Simulation summary

Li₂Y₁₄IrO₁₄I₁₈Cl in P1̄, No. 2, substitutional Ca on the Y site (Ca_Y) by the study of a defect (r2SCAN, against HSE06's band edges, with one trapped carrier's self-interaction removed) => defect formation enthalpy at mid-gap EF under the growth conditions most favourable to the defect -0.41 eV
MgCd₂Te₃ in Cc, No. 9, Ag interstitial defect (Agᵢ) by r2SCAN+rVV10 (remark: may include the filling of a band) => Ag binding energy (one added atom) -2.02 eV
Si3O3N2 in Cc by DFT-HSE06 => calculated energy gap 6.58 eV
CsBaF₃ in Pnma, No. 62 by DFT-r2SCAN => E_form -3.60 eV per atom
Ba₄AgMo₅O₂₀ in P1̄, No. 2 by r2SCAN+U (remark: the magnetic order is undecided) => maximum on-site magnetic moment 0.46 μ_B, saturation magnetic polarisation Js 0.00 T, energy by which FM order is favored over the best competing order -1 meV per magnetic atom
Cs₄Te₃Se in P2/m, No. 10, Cs vacancy (V_Cs) by the study of a defect (r2SCAN+rVV10, against HSE06's band edges) => defect formation enthalpy at mid-gap EF under the growth conditions most favourable to the defect 0.49 eV
beryllium carbonate in P4₁22, No. 91 by r2SCAN+rVV10 => net magnetic moment μ 0.00 μ_B/atom
Li₇Sr₈Mg₃Ga₈Al₁₄N₃₁ in P1, No. 1 by DFT-r2SCAN => energy relative to competing phases 34 meV/atom, cohesive energy (E_coh) 4.64 eV per atom
barium orthoborate in R3̄c, No. 167 by G0W0 from r2SCAN => G0W0-corrected r2SCAN minimum direct band gap 6.92 eV, difference between the direct and fundamental band gaps (G0W0 from r2SCAN) 0.03 eV
rhodium metal in C2/m, No. 12 by DFT-r2SCAN => bulk modulus K 268 GPa; vs experiment: Rh (Fm-3m): bulk modulus = 270.4 GPa (measurement temperature between 1 and 300 K)
Ni2SnRe2TeO14 in P3 by r2SCAN+U+rVV10 => net magnetic moment μ 0.00 μ_B/atom
Li8SrPb3Ge4S16 in I-4m2 by DFT-r2SCAN => bulk modulus K 45 GPa
Li12Ag12Cu10Se3I32 in P2 by r2SCAN+rVV10 (remark: the magnetic order is undecided) => maximum on-site magnetic moment 0.18 μ_B, saturation magnetic polarisation Js 0.00 T, magnitude of the spin polarization at the Fermi level 0.00 %, energy by which FM order is favored over the best competing order -3 meV per magnetic atom
Ti₃GeN₂(101̄0) surface in P6₃/mmc, No. 194, slab: large by RPBE => RPBE adsorption energy of H 0.12 eV
Ba₂₄HgZr₅O₃₆ in P3̄, No. 147 by r2SCAN0 => density 6.27 g/cm3
Mn₅Sc₃Ti₄O₁₆(011) surface in Pm, No. 6 by DFT-r2SCAN => surface formation energy 1.31 J/m2
Al₂SbAs in R3m, No. 160 by QSGW => QSGW direct band gap 1.71 eV
Ir2PtGe7 in I4/mmm, compare: mixture by RPBE => volume calculated with the RPBE functional 17.83 Å3/atom, energy of formation E_f at the RPBE level -0.198 eV per atom
Ta₄Nb₃WSi₁₆(311) surface in P222, No. 16 by DFT-r2SCAN => surface formation energy 1.88 J/m2
Zn2Pt2W3MoS16 in Cmm2 by r2SCAN+rVV10 => density 4.56 g/cm3, energy relative to competing phases 259 meV/atom, cohesive energy (E_coh) 4.48 eV per atom
Li₂SbF₅ in Cm, No. 8 by DFT-r2SCAN => E_form -2.81 eV per atom
GaAl₃P₄(112̄0) surface in P3m1, No. 156 by DFT-r2SCAN => surface formation energy 0.91 J/m2
MgInAsTe in Pmn2₁, No. 31 by r2SCAN+rVV10 => net magnetic moment μ 0.00 μ_B/atom
chalcopyrite magnesium silicon phosphide in I4̄2d, No. 122 by DFT-r2SCAN => bulk modulus K 79 GPa
Cu₁₁Mg₄Sn₄SbTe₂₀ in I4̄2m, No. 121, H interstitial defect (Hᵢ) by r2SCAN+rVV10 => H binding energy (one added atom) -0.87 eV, ΔV_rel(H_i) 15.3 Å^3, ΔM_tot of the cell on adding one H atom 0.00 μ_B
Ru₃IrTe₆Se₂ in R3̄, No. 148 by DFT-r2SCAN => density 9.21 g/cm3, energy relative to competing phases 66 meV/atom, cohesive energy (E_coh) 4.07 eV per atom, density of states at the Fermi level 0.28 per eV per atom
MgTa₅N₆(101̄0) surface in P6₃/mmc, No. 194 by DFT-r2SCAN => vacuum work function 4.41 eV
CsLiCdSe₂ in I4̄m2, No. 119 by r2SCAN+rVV10 => cell volume per atom 28.0 Å3/atom
Ag₂CdGeTeSe₃ in Cm, No. 8 by DFT-HSE06 => calculated minimum direct band gap 0.70 eV
Pb2Mn3O8 in C2/m by r2SCAN+U+rVV10 => maximum on-site magnetic moment 2.63 μ_B, saturation magnetic polarisation Js 0.62 T, energy by which FM order is favored over the best competing order 1 meV per magnetic atom
CdIn₂GeP₄(110) surface in I4̄2m, No. 121 by r2SCAN+rVV10 => surface formation energy 0.86 J/m2
GaAl₅O₉ in C2/m, No. 12 by DFT-r2SCAN => cell volume per atom 9.6 Å3/atom